First-principles data

At the DFT (PBEsol) level, the (100) NbO6RuSr2 surface in I4/m, no. 87 (11.1 Å thick film) shows a net magnetic moment of 0.1 μB/atom. At the DFT (PBEsol) level, the (010) Cu2NiPt surface in C2/m, no. 12 (3.9 Å thick film) shows a net magnetic moment of 0.3 μB/atom. At the DFT (LDA) level, a thin (001)-oriented layer of NiO (nickelous oxide) (thickness of about 10 Å, with substitution of the outermost Ni by Cu) shows a net magnetic moment of 0.1 μB/atom. At the DFT (PBE) level, the (001) Ba2MnO3 surface in C2/c, no. 15 (6.3 Å thick film) (remark: not the ground state) shows a net magnetic moment of 0.8 μB/atom. At the DFT (PBE) level, the (11-20) ordered CrAs0.5Sb0.5 surface in P-6m2, no. 187 (3.8 Å thick film) shows a net magnetic moment of 1.5 μB/atom. At the LDA (VWN) level, MnZn in Pm-3m, no. 221 shows a net magnetic moment of 1.4 μB/atom. According to rev-vdW-DF2, AlCl2FeO2 in Pmm2, no. 25 (remark: not the ground state) has a net magnetic moment of 0.7 μB/atom. At the DFT (PBE) level, the (11-20) surface of PdNi in R-3m (6.6 Å film) shows a net magnetic moment of 0.5 μB/atom. According to DFT (PBEsol), the (001) surface of Co in Fd-3m (5.9 Å film) has a net magnetic moment of 1.7 μB/atom. At the WC level, the (001) rutile manganous fluoride surface in P4_2/mnm, no. 136 (8.3 Å thick film) (remark: not the ground state) shows a net magnetic moment of 1.7 μB/atom. According to DFT (PBE), the (111) CuRu3 surface in Pm-3m, no. 221 (8.6 Å thick film) has a net magnetic moment of 0.3 μB/atom. According to DFT (PBE), the (110) surface plane of CrNbO4 (chromium orthoniobate) in I4_1md, no. 109 (4.7 Å thick film) has a net magnetic moment of 0.5 μB/atom. At the DFT (LDA) level, Cr3Se4 in C2/m shows a net magnetic moment of 1.3 μB/atom. According to DFT (PBEsol), the (11-20) surface of Ru2RhCo2 in R3m (6.5 Å film) has a net magnetic moment of 0.6 μB/atom. According to DFT (PBEsol), BrClCr2Mg2P2 in Cmm2, no. 35 has a net magnetic moment of 1.0 μB/atom. According to DFT (PBEsol), the (101) L10 FeNi surface (10.1 Å thick film) has a net magnetic moment of 1.6 μB/atom. At the DFT (PBEsol) level, FeLi2MnO8V2 in C2/m, no. 12 shows a net magnetic moment of 0.6 μB/atom. At the DFT (PBEsol) level, Co3Fe in P2/m, no. 10 shows a net magnetic moment of 1.8 μB/atom. At the DFT (PBE) level, the (010) O4TiV surface in Cmmm, no. 65 (13.1 Å thick film) shows a net magnetic moment of 0.2 μB/atom. At the PBE+D2 level, the (111) surface of Ni3Ga in Pm-3m (8.1 Å film) shows a net magnetic moment of 0.2 μB/atom. According to DFT (LDA), FeMo in Pm-3m, no. 221 has a net magnetic moment of 0.9 μB/atom. At the DFT (PBE) level, Fe2AsI in P-6m2 shows a net magnetic moment of 1.0 μB/atom. At the optB86b-vdW level, L12 MnPt3 in Pm-3m, no. 221 shows a net magnetic moment of 1.0 μB/atom. In the lab, it shows a saturation moment per atom of 1.03 μB (Cu3Au type, 77 K). According to DFT (LDA), Co3Fe3P4 in Pmm2, no. 25 has a net magnetic moment of 0.4 μB/atom.